We ran DFT-r2SCAN on hexagonal Eu3Ni13B2 (europium nickel boride) (P6/mmm, no. 191) and found that its net magnetic moment μ is 0.94 μB/atom. We ran DFT-PBE on cubic KF3 (potassium fluoride) (Im-3, no. 204) and found that its D_calc is 1.81 g/cc, its E_compound − E_competing phases is 240 meV/atom, its atomization energy per atom is 2.34 eV/atom and its DOS at E_F is 0.95 per eV per atom. When Sr3Ca2Si5 (Cmcm) is calculated with DFT-r2SCAN, the atomic volume is 26.1 Å^3/atom. We ran r2SCAN+rVV10 on tetragonal As1 Mn4 Rb1 Se3 (I4mm, no. 107) and found that its site magnetic moment (max.) is 4.04 μB, its magnetization is 0.00 T, its absolute spin polarisation at the Fermi level is 0.0 % and its lowest energy among non-FM spin configurations, referenced to FM is -356 meV per magnetic atom. When orthorhombic CsNi2AuSe4 (cesium nickel gold selenide) (Cmmm, no. 65) is calculated with DFT-HSE06, the theoretical E_g^dir is 1.32 eV. We ran DFT-HSE06 on orthorhombic intermetallic K2PdBi2 (Cmcm, no. 63) and found that its theoretical E_g is 0.68 eV. When BaS2O7 (C2) is calculated with DFT-r2SCAN, the E_f is -1.92 eV/atom. When cubic MgNi2Ge (magnesium nickel germanide) (Fm-3m, no. 225) is calculated with DFT-r2SCAN, the E_f is -0.24 eV/atom. We ran DFT-r2SCAN on monoclinic Ni1 Se1 Te1 (C2/m, no. 12) and found that its theoretical E_g is 0.00 eV. We ran DFT-r2SCAN on hexagonal Cr6Re5C7 (chromium rhenium carbide) (P-6m2, no. 187) and found that its shear modulus of elasticity is 237 GPa and its modulus of elasticity in tension is 588 GPa. When monoclinic BaSrTiO4 (barium strontium titanium oxide) (C2/m, no. 12) is calculated with DFT-r2SCAN, the atomic volume is 16.5 Å^3/atom. When orthorhombic P1 Se3 V1 (Cmc21, no. 36) is calculated with DFT-r2SCAN, the atomic volume is 23.6 Å^3/atom. When Nd2FeAlO6 (P21/c) is calculated with r2SCAN+U, the D_calc is 6.84 g/cc and the E_compound − E_competing phases is 21 meV/atom. We ran rev-vdW-DF2 on monoclinic Br2 Ge1 H2 (C2/c, no. 15) and found that its theoretical E_g is 3.61 eV. We ran DFT-r2SCAN on RbFeF3 (C2/m) and found that its D_calc is 4.36 g/cc, its E_compound − E_competing phases is 28 meV/atom and its atomization energy per atom is 4.27 eV/atom. When tetragonal intermetallic ThMnCoSn2 (I4/mmm, no. 139) is calculated with DFT-r2SCAN (remark: the magnetic order is undecided), the site magnetic moment (max.) is 4.08 μB, the magnetization is 0.00 T, the absolute spin polarisation at the Fermi level is 0.0 % and the lowest energy among non-FM spin configurations, referenced to FM is -1.4 meV per magnetic atom. When Co2SnO5(OH) (Cm) is calculated with DFT-PBE, the atomic volume is 10.9 Å^3/atom. We ran r2SCAN+rVV10 on monoclinic F2 Hf1 O2 Zn1 (P2/c, no. 13) and found that its atomic volume is 12.0 Å^3/atom. We ran DFT-r2SCAN on hexagonal intermetallic Hf2OsAl3 (P63/mmc, no. 194) (non-spin-polarized) and found that its atomic volume is 16.7 Å^3/atom. When rhombohedral Ba2SrV2O8 (barium strontium vanadium oxide) (R-3m, no. 166) (compare: mixture) is calculated with DFT (LDA), the theoretical E_g (LDA) is 3.80 eV. When tetragonal Cu1 O4 S1 (P4/n, no. 85) is calculated with DFT-r2SCAN, the E_f is -1.18 eV/atom. Experiment gives Cu1 O4 S1 (chalcocyanite, Pnma) a formation enthalpy of -184.36 kcal/mol. When half-Heusler ThRhSb is calculated with optB86b-vdW, the E_f is -1.01 eV/atom. We ran DFT-r2SCAN on tetragonal Fe4Ni5Ge3 (iron nickel germanide) (I-4m2, no. 119) and found that its shear modulus of elasticity is 49 GPa and its modulus of elasticity in tension is 136 GPa. We ran r2SCAN+rVV10 on orthorhombic FeTe (iron telluride) (Cmme, no. 67) and found that its site magnetic moment (max.) is 3.06 μB, its magnetization is 0.00 T and its lowest energy among non-FM spin configurations, referenced to FM is -133 meV per magnetic atom. Experiment gives FeTe (P4/nmm) an ordered moment of 2.3 μB (for Fe, approximate).